[r2SCAN] CaMnC (space group P4_2/nnm): energy of formation = 0.05 eV per atom
[rev-vdW-DF2] TlBiO2 (space group C2/c): energy of formation = -1.03 eV per atom
[r2SCAN] fresnoite-type Rb2V3O8: energy of formation = -2.59 eV per atom
[r2SCAN] Cu3PSe2S2 (space group Cmm2), spin-unpolarized: energy of formation = -0.10 eV per atom
[r2SCAN+rVV10] Bi2TeS2 (space group Pnma): energy of formation = -0.34 eV per atom
[r2SCAN] YOs2Si2 (space group I4/mmm): energy of formation = -0.79 eV per atom
[MS2] ZnBeGe2N4 (space group I-4): energy of formation = -0.45 eV per atom
[HSE06] Ag16ScIn7B8S32 (space group I-4): energy of formation = -0.49 eV per atom
[r2SCAN] Ta4Tc (space group I4/m): energy of formation = -0.25 eV per atom
[HSE06] gallium iron oxide (space group R-3): energy of formation = -1.81 eV per atom
[r2SCAN+rVV10] CaCdSn2As4 (space group I-4): energy of formation = -0.35 eV per atom
[r2SCAN+rVV10] SrAs2 (space group P2_1/m): energy of formation = -0.92 eV per atom